First-principles data

single H₂O molecule on freestanding graphene with a pore formed by removing one six-carbon ring and capping each of the 6 edge atoms with one H by r2SCAN+rVV10 => zero-point vibrational energy (ZPVE) correction at the penetration transition state, referenced to the free gas 0.106 eV